Calculated properties

[HSE06 hybrid DFT] CsNbO3 (P4mm): D_calc = 5.024 g cm⁻³, average distance from each atom to its closest neighbor = 2.109 angstrom, lattice constant a = 3.814 angstrom, cell parameter along the c axis = 6.223 angstrom, average Cs-site bond length (12 nearest neighbors) = 3.337 angstrom
[r2SCAN meta-GGA] trigonal Mn2AlPd9 intermetallic (P-3m1, no. 164): D_calc = 10.29 g cm⁻³, average distance from each atom to its closest neighbor = 2.733 angstrom, lattice constant a = 5.507 angstrom, cell parameter along the c axis = 6.730 angstrom, average nearest-neighbor distance around Mn (CN = 12) = 2.757 angstrom, average nearest-neighbor distance around Al (CN = 12) = 2.741 angstrom
[DFT (PBEsol)] CaHg2Sb2 (P-3m1): D_calc = 8.043 g cm⁻³, average distance from each atom to its closest neighbor = 2.924 angstrom, lattice constant a = 4.700 angstrom, cell parameter along the c axis = 7.390 angstrom, average Hg-site bond length (4 nearest neighbors) = 2.896 angstrom
[r2SCAN meta-GGA] YPd2Ga (Fm-3m): D_calc = 8.662 g cm⁻³, average distance from each atom to its closest neighbor = 2.849 angstrom, lattice constant a = 6.580 angstrom, average Ga-site bond length (8 nearest neighbors) = 2.849 angstrom
[HSE06 hybrid DFT] orthorhombic SrMgZn2H7F (Amm2, no. 38): D_calc = 3.287 g cm⁻³, average distance from each atom to its closest neighbor = 1.833 angstrom, lattice constant a = 6.613 angstrom, b-axis lattice constant = 5.876 angstrom, cell parameter along the c axis = 6.988 angstrom, average nearest-neighbor distance around F (CN = 2) = 2.205 angstrom
[r2SCAN meta-GGA] tetragonal magnesium zirconium germanide (MgZr2Ge) (P4/mmm, no. 123): D_calc = 5.882 g cm⁻³, average distance from each atom to its closest neighbor = 3.028 angstrom, lattice constant a = 4.303 angstrom, cell parameter along the c axis = 4.261 angstrom, average Ge-site bond length (12 nearest neighbors) = 3.033 angstrom
[HSE06 hybrid DFT] monoclinic calcium titanium oxide (CaTi2O5) (C2, no. 5): D_calc = 3.787 g cm⁻³, average distance from each atom to its closest neighbor = 1.898 angstrom, lattice constant a = 16.83 angstrom, b-axis lattice constant = 3.781 angstrom, cell parameter along the c axis = 9.079 angstrom, angle between the a and c axes of the conventional cell = 100.7 degrees
[r2SCAN meta-GGA] cubic magnesium aluminum nitride (Mg6Al2N) (Fm-3m, no. 225): D_calc = 2.184 g cm⁻³, average distance from each atom to its closest neighbor = 2.336 angstrom, lattice constant a = 8.663 angstrom, average Al-site bond length (12 nearest neighbors) = 3.063 angstrom